Within r2SCAN+rVV10 on rev-vdW-DF2 geometries, an ordered monolayer of the carboxylic acid C7H6O2 (R-COOH → RCOO* + ½ H2, R = phenyl) on clean Ir(111) (3.93 molecules per nm², 2 per cell) (remark: this kind of calculation missed its lab check; such changes were mostly too negative) is found to have a change in work function after coating (Δφ) of -2.13 eV.
An ordered monolayer of the carboxylic acid C12H25NO2 (R-COOH → RCOO* + ½ H2, R = 11-aminoundecyl) on clean Cu(100) (4.51 molecules per nm², 2 per cell) was studied in BEEF-vdW on rev-vdW-DF2 geometries (remark: this kind of calculation missed its lab check; such changes were mostly too negative), where its change in work function after coating (Δφ) equals -1.35 eV.
An ordered monolayer of the carboxylic acid C12H25NO2 (R-COOH → RCOO* + H*, R = 11-aminoundecyl, H* on a surface anion) on bare Cu2O(111) (4.84 molecules per nm², 3 per cell) was studied in rev-vdW-DF2 (remark: this kind of calculation missed its lab check; such changes were mostly too negative; a non-stoichiometric surface may be more stable; not every molecule is bonded to the surface; protons moved, so the layer isn't quite the equation's product; includes a rearrangement of the surface), where its change in work function after coating, taken as the vacuum-level step with band bending neglected equals -2.38 eV.
An ordered monolayer of the phosphonic acid C11H23O3P (R-PO(OH)2 → RPO3H* + ½ H2, R = undec-10-enyl) on clean Ni(111) (4.81 molecules per nm², 1 per cell) was studied in rev-vdW-DF2 (remark: this kind of calculation missed its lab check; such changes were mostly too negative), where its change in work function after coating (Δφ) equals -0.93 eV.
An ordered monolayer of the carboxylic acid C19H38O2 (R-COOH → RCOO* + H*, R = octadecyl, H* on a surface anion) on clean (1-102) facet of α-phase Al2O3 (4.11 molecules per nm², 1 per cell) was studied in optB88-vdW on rev-vdW-DF2 geometries (remark: this kind of calculation missed its lab check; such changes were mostly too negative), where its change in work function after coating, taken as the vacuum-level step with band bending neglected equals -1.38 eV.
Within optB88-vdW on rev-vdW-DF2 geometries, an ordered monolayer of the thiol C2H6S (R-SH → RS* + ½ H2, R = ethyl) on uncoated RuAl(110) substrate (3.99 molecules per nm², 1 per cell) (remark: this kind of calculation missed its lab check; r2SCAN+rVV10's magnetism here may be an artefact; such changes were mostly too negative; noisy by about 0.05 eV) is found to have a change in work function after coating (Δφ) of -1.22 eV.
An ordered monolayer of the phosphonic acid C11H23O3P (R-PO(OH)2 → RPO3H* + H*, R = undec-10-enyl, H* on a surface anion) on pristine (001) facet of monoclinic-phase WO3 (1.84 molecules per nm², 1 per cell) was studied in optB88-vdW on rev-vdW-DF2 geometries (remark: this kind of calculation missed its lab check; such changes were mostly too negative; protons moved, so the layer isn't quite the equation's product), where its change in work function after coating, taken as the vacuum-level step with band bending neglected equals -1.00 eV.
Within rev-vdW-DF2, an ordered monolayer of the silanetriol C10H7F17O3Si (O-H* + R-Si(OH)3 → O-Si(OH)2R* + H2O, R = 1H,1H,2H,2H-perfluorodecyl) on hydroxylated wurtzite ZnO(0001), with 5.6 bridging OH per nm² (2.77 molecules per nm², 1 per cell) (remark: this kind of calculation missed its lab check; the polar slab has an unscreened field; such changes were mostly too negative; the silanes aren't cross-linked; protons moved, so the layer isn't quite the equation's product; includes a rearrangement of the surface) is found to have a change in work function after coating, taken as the vacuum-level step with band bending neglected of 3.20 eV.
An ordered monolayer of the aminosilane C14H16F17NSi (O-H* + R-SiMe2(NMe2) → O-SiMe2R* + HNMe2, R = 1H,1H,2H,2H-perfluorodecyl) on α-quartz SiO2(10-10) with 7.6 vicinal silanols per nm² (2.55 molecules per nm², 2 per cell) was studied in optB88-vdW on rev-vdW-DF2 geometries (remark: this kind of calculation missed its lab check; such changes were mostly too negative), where its change in work function after coating, taken as the vacuum-level step with band bending neglected equals 0.15 eV.
An ordered monolayer of the phosphonic acid C12H27O3P (R-PO(OH)2 → RPO3H* + H*, R = dodecyl, H* on a surface anion) on pristine (001) facet of monoclinic-phase ZrO2 (3.73 molecules per nm², 1 per cell) was studied in BEEF-vdW on rev-vdW-DF2 geometries (remark: this kind of calculation missed its lab check; such changes were mostly too negative; the surface may rebuild to a lower form; includes a rearrangement of the surface), where its change in work function after coating, taken as the vacuum-level step with band bending neglected equals -1.22 eV.
Within BEEF-vdW on rev-vdW-DF2 geometries, an ordered monolayer of the thiol C11H24OS (R-SH → RS* + ½ H2, R = 11-hydroxyundecyl) on clean Ag(111) (4.63 molecules per nm², 1 per cell) (remark: this kind of calculation missed its lab check; without the metal adatoms that real thiolates bind; such changes were mostly too negative) is found to have a change in work function after coating (Δφ) of 0.01 eV.
An ordered monolayer of the carboxylic acid C12H22O2 (R-COOH → RCOO* + H*, R = undec-10-enyl, H* on a surface anion) on uncoated rutile-phase SnO2(110) (3.11 molecules per nm², 2 per cell) was studied in BEEF-vdW on rev-vdW-DF2 geometries (remark: this kind of calculation missed its lab check; sensitive to the slab's thickness; such changes were mostly too negative), where its change in work function after coating, taken as the vacuum-level step with band bending neglected equals -1.59 eV.